[HSE06 on r²SCAN geometries] InGaZnO4 (amorphous, low density, 5.24 g/cm³), In atom (with a share of the trapped electrons; neighbours O at 2.08, 2.30, 2.40 and 2.42 Å; nearest metal Zn at 2.78 Å; 4.0 Å from the defect) at interstitial H (charge -1; as a hydroxyl; nearest metals Ga at 2.4 Å, Zn at 2.5 Å, Ga at 2.6 Å, Zn at 2.6 Å and Zn at 3.0 Å) (remark: such values missed their lab check, which had only other elements; a learned potential made the glass; metals trap two of the electrons, and in HSE06 such forms are almost never as stable as charge +1; includes a lasting rearrangement of the glass): quadrupole coupling C_Q of ¹¹⁵In = -481 MHz, field-gradient asymmetry η = 0.47